Simulation summary

Formula; Symmetry; System; Functional; Result
rhombohedral ErPdO2; R-3m, rhombohedral; -; PBEsol; formation energy -2.07 eV per atom
PbSiO3; Pm-3m; -; MS2; hole mass (harmonic mean over directions) 0.463 m_e
Hg6S2SeTe3; P3m1; -; PBEsol; formation energy -0.12 eV per atom
Pb4SSe2Te; C2/m; +0.75% biaxial strain in the (001) plane; HSE06; theoretical band gap 0.84 eV
monoclinic NiAl2S4; C2/m, monoclinic; -; PBEsol+DMFT; "largest lasting moment of a d shell in the paramagnet 1.725 μB; largest instantaneous moment of a d shell 1.813 μB"
Mn3Al2Si; Cmmm; -; r²SCAN; "longitudinal speed of sound in a polycrystal 7.117 km/s; transverse speed of sound in a polycrystal 4.285 km/s; elastic Debye temperature 604.5 K"
monoclinic carbon dioxide (CO2); C2/c, monoclinic; 1.5 GPa; HSE06+D3(BJ); theoretical band gap 8.32 eV
CsKCu2C4; P4/mmm; +1% biaxial strain in the (001) plane; HSEsol; theoretical band gap 3.03 eV